Computed values

## 4H-carborundum, Li_C, 4H polytype, quasi-cubic (k) C site, charge -1, Li relaxed off the site, like an interstitial beside a vacancy, no free-carrier scattering, 1e20 defects/cm³, 300 K, relaxation-time approximation
r²SCAN + T-matrix and Boltzmann transport results
remark: this method missed its lab check on dopants that give free carriers; the defect's scattering is probably a little low
phonon frequency f_50 at 50% of the accumulated κ_ph: 2.6 THz
cutoff phonon mean free path for 50% accumulation of κ_lat: 1600 nm

## M-phase (P21/c) Hf0.5Zr0.5O2 (-111) film with 5 layers of metal ions and vacuum on both sides, Hf and Zr in alternate planes, at +1.5% biaxial strain, bare
one-shot HSE06 on r²SCAN+rVV10 orbitals and geometries results
remark: not checked against measurements; the k-mesh can miss a band edge
ionisation energy I (mean of top and bottom faces): 7.51 eV
E_vac − E_CBM averaged over both faces: 2.30 eV
calculated band gap E_g (counting any surface states): 5.21 eV

## gaseous Li(O2CH), name: (formato)lithium
ωB97M-V without VV10//ωB97X-D3(BJ) results
remark: not checked against measurements
average static electronic dipole polarizability: 3.95 Å^3

## Sn-for-Ge substitution in suspended single-layer GeS with puckered (phosphorene-like) structure
HSE results
remark: the defect holds the carrier little better than the perfect sheet does; such values missed their lab check
(−/0) level relative to the valence band maximum: 2.79 eV
(−/0) level's depth below the conduction band minimum: -0.33 eV
vacuum-aligned ε(0/-1): -2.80 eV
(2−/−) level relative to the valence band maximum: 2.90 eV
(2−/−) level's depth below the conduction band minimum: -0.44 eV
vacuum-aligned ε(-1/-2): -2.69 eV

## a-In–Ga–Zn–O with cation ratio In:Ga:Zn = 2:1:3, O atom (bonded to 3 In and 1 Ga; 3.98 Å from the defect) at an O vacancy (charge 0; the missing O was bonded to 2 In and 1 Zn; nearest metals Zn at 1.7 Å, In at 1.9 Å, In at 2.1 Å, In at 3.3 Å and Zn at 3.5 Å)
r²SCAN results
remark: such values missed their lab check; a learned potential made the glass; it may ionize in a larger cell
¹⁷O C_Q: 2.11 MHz
asymmetry η_Q of the quadrupole coupling tensor: 0.37

## clean Si(001)-(2×1) surface, band of the Si-H stretch of SiH bonded to three Si (one mode per cell) at the reacting site after the step SiH3CH3(g) → SiH2CH3* + H* (at the two atoms of one dimer (bare Si and bare Si)), 2.4 nm² cell
r²SCAN+rVV10 results
remark: the product may have lower forms
harmonic frequency: 2153 cm^-1
Morse estimate of the anharmonic vibrational wave number: 2072 cm^-1
harmonic frequency with H replaced by D: 1548 cm^-1

## amorphous SiO2 with 4.1 OH per nm², reaction O-H* + Mo(C6H6)2 → O-Mo(C6H6)(C6H6·H)* at a full inhibitor layer of acetic acid (bound by AcOH + OH* → C2H3O2* + H2O; 3.4 per nm²), 1.45 nm² cell, gas at 10 Pa
transition-state theory on optB88-vdW//r²SCAN+rVV10 results
remark: not checked against measurements; one patch of a glass that a learned potential made; the slab has a lower form; with estimated vibrations
log10(k/s⁻¹) from the adsorbed state at 250 °C: -11.4

## BCl3 adsorbate on NH2/NH-terminated β-Si3N4(0001) (6.0 NH2 nm⁻², 6.0 NH nm⁻²), coverage 0.67 per nm², intact
RPBE-D3//r²SCAN+rVV10 results
remark: not checked against measurements
ΔE_ads (negative means binding): -1.55 eV